Computed values

Calculations on one HCl molecule in amorphous SiO2 (at one cell's lowest site, centred 3.03 Å from the nearest atom of the undisturbed glass, closest contact H to O 1.90 Å) with PBE0-D3(BJ) on r2SCAN+rVV10 geometries (remark: not checked against measurements; a learned potential made the glass) yield a solution energy (relative to the free gas, negative if bound) of -0.41 eV.
With r2SCAN, we obtain for a Ni_N center in TiAlN2 [I41/amd] (chemically ordered alloy) (remark: not checked against measurements) a Ni impurity formation energy, referenced to bulk Ni and N2 of 7.34 eV.
With r2SCAN+rVV10, we obtain for one NH3 molecule in sp²-bonded amorphous phase of BN (most stable site in a single supercell, center 1.93 Å from the nearest unperturbed host atom, shortest guest–host distance d(N–B) = 1.58 Å) (remark: not checked against measurements; the glass is a bond-switching model; bonds of the glass change; for the intact gas, which may also react with the glass) a solution energy (relative to the free gas, negative if bound) of -1.27 eV and a ZPE correction to E_sol of 0.18 eV.
With DD-PBE0 on r2SCAN geometries, we obtain for an extra Co atom in borosilicate glass with four B to 15 Si (+2 charge state, Fermi level at the middle of the gap, averaged over supercells using the most stable site in each) (remark: not checked against measurements; the glass is a bond-switching model) a solution energy referenced to the isolated Co atom of -1.51 eV.
Calculations on amorphous Ta75Si25 with one added Ti atom (initial guess: largest voids, structure relaxed, mean across sites) with PBEsol on r2SCAN geometries (remark: not checked against measurements; a learned potential made the glass) yield a solution energy with bulk titanium as the reference state of 0.97 eV.
Calculations on Si-rich a-SiN:H (13% H) containing one added In atom (total cell charge 0, mean over cells of the lowest-energy site) with DD-PBE0 on r2SCAN geometries (remark: not checked against measurements; the glass is a bond-switching model; charge or spin leaves the guest in some cells) yield a solution energy referenced to the isolated In atom of -0.38 eV.
Calculations on one Ne atom in B- and P-doped silica glass with B:P:Si = 3:2:14 (simulated as Si28B6P4O75) (most stable site in a single supercell, center 2.83 Å from the nearest unperturbed host atom, shortest guest–host distance d(Ne–O) = 2.86 Å) with r2SCAN+rVV10 (remark: not checked against measurements; the glass is a bond-switching model) yield a solution energy (relative to the free gas, negative if bound) of -0.17 eV and a ZPE correction to E_sol of 0.01 eV.
Calculations on S bound to the Ti vacancy in titanium disilicide (TiSi2) [Fddd] (4 Ti and 6 Si around S, one Si hop giving V_Si + Si_Ti, vacancy E_f included, S uptake from H2S with H2 evolution, removed Ti relative to its elemental phase) with r2SCAN (remark: not checked against measurements) yield a solution energy E_sol excluding zero-point energy of 4.42 eV and a solution energy E_sol including zero-point energy of 4.32 eV.
With PBEsol on r2SCAN geometries, we obtain for amorphous Ti37Al27C36 with one added La atom (initial guess: largest voids, structure relaxed, mean across sites) (remark: not checked against measurements; a learned potential made the glass) a solution energy with bulk lanthanum as the reference state of 0.17 eV.
Calculations on an Al_Ti center in pentatitanium trisilicide (Ti5Si3) [P63/mcm] (lowest-energy inequivalent site) with PBEsol on r2SCAN geometries (remark: not checked against measurements) yield a heat of solution of aluminum (references: bulk Al and bulk Ti) of 1.19 eV.
Calculations on amorphous InGaZnO4 with one added La atom (+3 charge state, Fermi level at the middle of the gap, averaged over supercells using the most stable site in each) with DD-PBE0 on r2SCAN geometries (remark: not checked against measurements; a learned potential made the glass) yield a solution energy referenced to the isolated La atom of -12.69 eV.
With r2SCAN+rVV10 on r2SCAN geometries, we obtain for amorphous Zr2Al2O7 with one added Na atom (+1 charge state, Fermi level at the middle of the gap, averaged over supercells using the most stable site in each) (remark: not checked against measurements; a learned potential made the glass) a solution energy with bulk sodium as the reference state of -1.51 eV and a solution energy referenced to the isolated Na atom of -2.64 eV.
Calculations on a single Rb atom inserted into an amorphous SiN:H network with 20 at.% H (+1 charge state, Fermi level at the middle of the gap, averaged over supercells using the most stable site in each) with PBEsol on r2SCAN geometries (remark: not checked against measurements; the glass is a bond-switching model; the guest binds to a flaw of the glass in some cells) yield a solution energy with bulk rubidium as the reference state of -0.93 eV and a solution energy referenced to the isolated Rb atom of -1.76 eV.
With r2SCAN, we obtain for a Ni_Rh center in elemental rhodium (Rh) [Fm-3m] (remark: not checked against measurements) an impurity formation energy of Ni with μ_Ni = E_bulk(Ni) of 0.25 eV.
With DD-PBE0 on r2SCAN geometries, we obtain for amorphous Si4O5N2 with one added Ga atom (+1 charge state, Fermi level at the middle of the gap, averaged over supercells using the most stable site in each) (remark: not checked against measurements; a learned potential made the glass) a solution energy referenced to the isolated Ga atom of -2.08 eV.
With r2SCAN+rVV10, we obtain for one H2 molecule in methylated silica glass (SiCOH) with equal numbers of methyl groups and Si atoms (simulation cell Si22C22O33H66) (min.-energy site, 1 cell, d(center–nearest atom) = 2.39 Å in pristine glass, min. contact d(H···H) = 2.47 Å) (remark: not checked against measurements; the glass is a bond-switching model) a solution energy (relative to the free gas, negative if bound) of -0.11 eV and a ZPE correction to E_sol of 0.06 eV.